According to RPBE on rescaled r2SCAN geometries, an unsupported (100) film with a thickness of 0.77 nm, made of Ir (iridium) (Fm-3m) (4 atomic layers thick, top surface covered by an ordered chlorine overlayer at 6.7 atoms nm⁻², T = 300 K, current ∥ [001]) (remark: not checked against measurements) has a ballistic conductance per width of 14.7 G₀/nm, a ballistic conductance per cross-sectional area of 1.47 ×10¹⁵ S/m², a ratio to the bulk's ballistic conductance per area of 0.730, a ratio to the bulk's conductivity (at the same constant relaxation time) of 0.421 and a ratio to the clean film's ballistic conductance (along the same crystal direction) of 0.667.